Ta2CoIrGe2 (Pmc21); LDA (remark: doubtful: it includes the strain energy of another functional's geometry); TaCoGe–TaIrGe mixing energy (Pnma endmembers as reference) -0.864 meV/atom